First-principles data

formula; space group; case; method; remark; result
Sr₂PtZnN; P4/mmm, tetragonal; on the lattice of Sr2NiZnN; vdW-DF3-opt2; doubtful; DOS within ~0.2 eV of E_F 0.613 states/eV per atom
Y₄Rh₃Pd; P4/mmm, tetragonal; -; hybrid DFT (HSE06); -; "DOS within ~0.2 eV of E_F 0.392 states/eV per atom; Voigt–Reuss–Hill shear modulus 42.14 GPa; Hill-averaged Young's modulus 112.1 GPa; single-crystal elastic constant C11 160.4 GPa; single-crystal elastic constant C12 91.79 GPa; single-crystal elastic constant C13 75.51 GPa"
Hf₂AlSiGe; Imm2, orthorhombic; -; DFT (r2SCAN); -; DOS within ~0.2 eV of E_F 0.356 states/eV per atom
Ta₃Ni; Pm-3n, cubic; -; hybrid DFT (HSE06); -; "DOS within ~0.2 eV of E_F 0.677 states/eV per atom; Voigt–Reuss–Hill shear modulus 102.6 GPa; Hill-averaged Young's modulus 265.6 GPa; single-crystal elastic constant C11 432.3 GPa; single-crystal elastic constant C12 106.8 GPa; single-crystal elastic constant C44 74.68 GPa"
VP; P-6m2, hexagonal; -; DFT (r2SCAN); -; "DOS within ~0.2 eV of E_F 0.303 states/eV per atom; average band velocity magnitude at E_F 2.833 10⁵ m/s; direction-averaged Drude plasma frequency 2.296 eV; in-plane Drude plasma frequency 2.023 eV; Drude plasma energy ħω_p along the c axis 2.763 eV; orientationally averaged ρλ figure of merit 31.36 10⁻¹⁶ Ω m²"
OsPt₄; I4/m, tetragonal; -; r²SCAN+SOC; -; DOS within ~0.2 eV of E_F 0.988 states/eV per atom
Cu₃S; Cmcm, orthorhombic; -; hybrid DFT (HSE06); doubtful: it relaxed to a cell whose proportions differ from the given one's by over 8%; DOS within ~0.2 eV of E_F 0.303 states/eV per atom
MgIrPtZn; F-43m, cubic; -; PBEsol+SOC; -; DOS within ~0.2 eV of E_F 0.310 states/eV per atom
ZrCuAl; P6₃/mmc, hexagonal; -; DFT (LDA); -; DOS within ~0.2 eV of E_F 0.844 states/eV per atom
TiFe₂Co₂Au; Imm2, orthorhombic; +2% biaxial strain in the (001) plane, other dimensions held; DFT (LDA); doubtful; "DOS within ~0.2 eV of E_F 0.841 states/eV per atom; spin polarisation near the Fermi level -44.22 %; highest spin moment of any atom 2.309 μ_B"
hcp Au; P6₃/mmc, hexagonal; -; BEEF-vdW; -; "DOS within ~0.2 eV of E_F 0.299 states/eV per atom; average band velocity magnitude at E_F 12.99 10⁵ m/s"
fluorite-type NiSi₂; -; -; hybrid DFT (HSE06); -; "DOS within ~0.2 eV of E_F 0.236 states/eV per atom; average band velocity magnitude at E_F 7.666 10⁵ m/s"
ZnCAs₂; R-3m, rhombohedral; -; TASK; -; "DOS within ~0.2 eV of E_F 0.357 states/eV per atom; average band velocity magnitude at E_F 7.137 10⁵ m/s"
In₄SSe₅; C2/m, monoclinic; -; DFT (PBEsol); -; DOS within ~0.2 eV of E_F 0.103 states/eV per atom
Mo₂PtNi; Pmmm, orthorhombic; -; r²SCAN+rVV10; -; "DOS within ~0.2 eV of E_F 0.812 states/eV per atom; average band velocity magnitude at E_F 3.685 10⁵ m/s"
Nb₄N₂SnS; P-6m2, hexagonal; -; DFT (r2SCAN); -; DOS within ~0.2 eV of E_F 0.693 states/eV per atom
Ta4Nb5; P-3m1; -; HISS; -; DOS within ~0.2 eV of E_F 1.185 states/eV per atom
TiMo2Ru3; P4/mmm; on the lattice of TiTa2Ru3; r²SCAN+SOC; -; DOS within ~0.2 eV of E_F 1.146 states/eV per atom
Ru₂W₃CN₄; P3m1, trigonal; -; r²SCAN+rVV10; -; "DOS within ~0.2 eV of E_F 0.350 states/eV per atom; spin polarisation near the Fermi level -10.91 %; highest spin moment of any atom 1.255 μ_B"
Y3Ru2In; P4/mmm; -2% biaxial strain in the (110) plane; DFT (PBEsol); -; "DOS within ~0.2 eV of E_F 0.529 states/eV per atom; E(ε) − E(0) 7.727 meV per atom; mean in-plane stress (negative in compression) -3.097 GPa"
IrPtGe; P-62m, hexagonal; -; hybrid DFT (HSE06); -; DOS within ~0.2 eV of E_F 0.583 states/eV per atom
Ti₆PdAu; Pm-3, cubic; -; DFT (r2SCAN); -; "DOS within ~0.2 eV of E_F 1.128 states/eV per atom; Voigt–Reuss–Hill shear modulus 57.04 GPa; Hill-averaged Young's modulus 151.7 GPa; single-crystal elastic constant C11 245.4 GPa; single-crystal elastic constant C12 99.41 GPa; single-crystal elastic constant C44 48.32 GPa"
Sc₃GeTe₂; Immm, orthorhombic; on the lattice of Sc3SiTe2; hybrid DFT (HSE06); -; DOS within ~0.2 eV of E_F 0.320 states/eV per atom
TaNbCu3In3; P4mm; -; DFT (LDA); -; DOS within ~0.2 eV of E_F 0.491 states/eV per atom
La₃GeS₂; P-3m1, trigonal; -; DFT (PBEsol); -; "DOS within ~0.2 eV of E_F 0.525 states/eV per atom; Voigt–Reuss–Hill shear modulus 38.86 GPa; Hill-averaged Young's modulus 99.09 GPa; single-crystal elastic constant C11 125.0 GPa; single-crystal elastic constant C12 42.86 GPa; single-crystal elastic constant C13 57.34 GPa"
LuAu₅; F-43m, cubic; -; PBEsol+SOC; -; DOS within ~0.2 eV of E_F 0.482 states/eV per atom
FeB-type ZrGe; -; -; OFR2; -; DOS within ~0.2 eV of E_F 0.252 states/eV per atom
Nb₂PtSi₂; Immm, orthorhombic; on the lattice of Nb2NiSi2; DFT (PBEsol); -; "DOS within ~0.2 eV of E_F 0.320 states/eV per atom; direction-averaged Drude plasma frequency 3.839 eV; orientationally averaged ρλ figure of merit 17.78 10⁻¹⁶ Ω m²"
NbPtAl2; P4/mmm; +1.5% uniaxial strain along [001], other dimensions held; WC; -; "DOS within ~0.2 eV of E_F 0.464 states/eV per atom; average band velocity magnitude at E_F 4.247 10⁵ m/s; E(ε) − E(0) 2.075 meV per atom; uniaxial stress (tension positive) 2.747 GPa"
IrCuPt4; I422; on the lattice of IrCuAl4; rSCAN; -; DOS within ~0.2 eV of E_F 1.081 states/eV per atom
Rh₃Ni; P-6m2, hexagonal; -; DFT (PBEsol); "not the ground state; doubtful"; "DOS within ~0.2 eV of E_F 1.831 states/eV per atom; average band velocity magnitude at E_F 2.797 10⁵ m/s; Voigt–Reuss–Hill shear modulus 105.7 GPa; Hill-averaged Young's modulus 281.2 GPa; single-crystal elastic constant C11 446.8 GPa; single-crystal elastic constant C12 187.8 GPa"
Pt₃Cu; P4/mmm, tetragonal; -; TPSS; -; "DOS within ~0.2 eV of E_F 1.384 states/eV per atom; average band velocity magnitude at E_F 3.402 10⁵ m/s"